GGA-PBEsol predicts that a neutral In self-interstitial in In2Ga2S3Te [No. 6] (calculated in a cell of 32 atoms) (remark: doubtful: it relaxed to a cell whose proportions differ from the given one's by over 8%) has a calculated HOMO-LUMO gap of 0.000 eV. GGA-PBEsol predicts that a neutral Sc vacancy in YScAgCu [P4mm] (32-atom cell) has a DOS within ~0.4 eV of EF of 0.810 states/eV per atom. TM predicts that a neutral Co vacancy in intermetallic Hf3Co2Zn3 [No. 157] (calculated in a cell of 24 atoms) has a DOS within ~0.4 eV of EF of 0.658 states/eV per atom. GGA-PBEsol gives the (010) surface plane of Si [No. 11] (hydrogen-terminated film, 9.6 Å thick) an electron affinity (EA) of 3.33 eV. OFR2 gives a neutral Rh interstitial in Ca2RhPd3Ge4 [P-4m2] (40-atom cell, from the pure elements) (remark: doubtful: it includes the strain energy of another functional's geometry) a defect formation energy of 1.14 eV. PET-OMat-S (machine-learned potential) gives a neutral Ga-on-Tl antisite in Li2TlGaSe4 (lithium thallium gallium selenide) [No. 82] (64-atom cell, chemical potentials of the pure elements) a defect formation energy of -1.07 eV. DFT-LDA predicts that TiMnTe4 (titanium manganese telluride) [No. 164] has a DOS within ~0.4 eV of EF of 0.709 states/eV per atom, a spin polarisation of the electronic states near the Fermi level of -10.66 % and a largest single-site spin moment (m_max) of 2.969 μB. r²SCAN+SOC predicts that Ti substituting for Nb in NbS [P-3m1] (1 in 18) has a DOS within ~0.4 eV of EF of 0.606 states/eV per atom. r²SCAN gives Se substituting for C (next to 3 Hf and 3 Ti) in TiHf2C2N [P3m1] (1 in 8) an a-axis lattice constant of 3.258 Å, a c lattice constant of 7.889 Å, an average distance from the dopant site to its 6 nearest neighbors of 2.484 Å and a relative change in volume per atom of 5.158 %. GGA-PBEsol predicts that Cs2CuMnI6 (cesium copper manganese iodide) [No. 139] has a C44 of 6.85 GPa, a highest Γ-point phonon frequency of the simulation cell of 222.6 cm⁻¹, a largest single-site spin moment (m_max) of 3.918 μB, a Poisson's ratio νH in the Hill approximation of 0.251, a longitudinal sound velocity vl (polycrystalline) of 2.134 km/s and a speed of sound (shear waves, polycrystal) of 1.231 km/s. r²SCAN predicts that the (111) surface plane of intermetallic CaTl3 [No. 221] (d_slab = 5.5 Å) (remark: doubtful) has a work function Φ of 3.66 eV. r²SCAN predicts that RuRhTe4 [P21/c] has an atomic volume of 22.6 Å³/atom. GGA-PBEsol predicts that the (110) surface of Au4Al3 [I4/mmm] (7.3 Å film) has a work function Φ of 4.74 eV. PET-OMAD-S (machine-learned potential) predicts that intermetallic Mg3Y2Au4 [No. 164] has an enthalpy of formation of -0.66 eV per atom. r²SCAN predicts that Si substituting for C in Al4CN2O [I-42m] (1 in 5) has a calculated largest energy gap near the Fermi level of 1.647 eV and a calculated HOMO-LUMO gap of 1.647 eV. revPBE0 gives MgTa2Se2S2 [No. 58] (remark: doubtful: it includes the strain energy of another functional's geometry) a formation energy referenced to the Pnnm phases of MgTa2S4 and MgTa2Se4 of 5.852 meV atom⁻¹. DFT-LDA predicts that an In atom occupying a Sn lattice site (site 1 of 3) in AuSn4Sb3 (gold tin antimonide) [No. 31] (1 of 16 replaced) has a DOS within ~0.4 eV of EF of 0.242 states/eV per atom. r²SCAN+rVV10 gives the (110) surface plane of intermetallic Sc2MoMn [No. 99] (d_slab = 8.5 Å) a DOS within ~0.2 eV of EF of 0.843 states/eV per atom. PBEsol+DMFT predicts that the (100) surface plane of TiSiSb [No. 129] (d_slab = 5.4 Å) has a largest persistent d-electron local moment in the paramagnet of 0.293 μB, a highest instantaneous on-site magnetic moment of the d electrons of 1.687 μB and a quasiparticle mass renormalization of 1.186. DFT-LDA gives Hf3ZrS2Se6 [No. 8] a calculated largest energy gap near the Fermi level of 0.437 eV and a calculated HOMO-LUMO gap of 0.437 eV. MS-PBEl gives TiTaCr [Imma] a DOS within ~0.4 eV of EF of 0.945 states/eV per atom. r²SCAN+rVV10 predicts that a two-dimensional crystal of HfSn2S4Se2 [No. 12] (1-layer) has an electron affinity (EA) of 5.52 eV. r²SCAN predicts that a Sn atom occupying an As lattice site (next to 1 Al and 3 In) in In2Al3As2Sb3 [No. 8] (1 of 6 replaced) (remark: doubtful) has a ΔE_sub of 1.72 eV. r²SCAN predicts that Ir substituting for Ni in hcp Ni [P63/mmc] (2.78% Ir) has a DOS within ~0.4 eV of EF of 1.371 states/eV per atom, a spin polarisation of the electronic states near the Fermi level of -76.53 %, a total spin moment per cell of 25.14 μB and a largest single-site spin moment (m_max) of 0.815 μB. r²SCAN predicts that a Sn atom occupying a Tl lattice site in intermetallic YPdTl [No. 157] (1 of 9 replaced) has an a-axis lattice constant of 7.812 Å, a c lattice constant of 3.758 Å, an average distance from the dopant site to its 4 nearest neighbors of 2.783 Å and a relative change in volume per atom of -0.296 %. r²SCAN predicts that a La atom occupying a Ba lattice site (site 2 of 2) in Ba6NO3F2 [No. 12] (1 of 18 replaced) has a DOS within ~0.4 eV of EF of 0.231 states/eV per atom. r²SCAN predicts that the (100) surface plane of Sr2GaNbO6 (strontium gallium niobium oxide) [No. 87] (d_slab = 11.1 Å) has an E_surf of 1.36 J/m². r²SCAN predicts that a vanadium atom occupying a Pt lattice site (site 2 of 2) in intermetallic FePt3 [No. 123] (1 of 24 replaced) (remark: doubtful) has a DOS within ~0.4 eV of EF of 0.657 states/eV per atom, a spin polarisation of the electronic states near the Fermi level of 3.32 %, a total spin moment per cell of 1.641 μB and a largest single-site spin moment (m_max) of 3.520 μB. MS-B86bl gives Hg substituting for Ga (12-fold site) in Y7Ga3N2 [P2/m] (1 in 6) a DOS within ~0.4 eV of EF of 0.451 states/eV per atom. DFT-LDA gives neutral O at an interstitial site in intermetallic Y3Zn [No. 123] (calculated in a cell of 32 atoms) a DOS within ~0.4 eV of EF of 1.229 states/eV per atom. GGA-PBEsol predicts that a (100)-oriented film of Na4InBr5 (sodium indium bromide) (parent-cubic {310} orientation, thickness of about 14 Å, with replacement of the outermost sodium by potassium) has an ionization potential of 3.65 eV. HSE predicts that the (100) surface of NaLiZnO2 [C2/m] (21.1 Å film) has a calculated Eg^dir of 3.385 eV.